Computed values

Crystal & Functional & Remark & Energy relative to the Cmmm structure [meV/atom] \\
\hline
beta-U3O8 & PBEsol+U+SOC & doubtful: it includes the strain energy of another functional's geometry & -8.55 \\